Computed values

According to GFN1-xTB (tight binding), R8 elemental silicon in R3̄ has a B0 of 72 GPa. As measured, it has a bulk modulus of 108 GPa (Si-XII (r8), pressure derivative fixed at 5, compression).
At the GGA-PBEsol level, Pb₂Th₃ in P4/mbm shows a B0 of 80 GPa.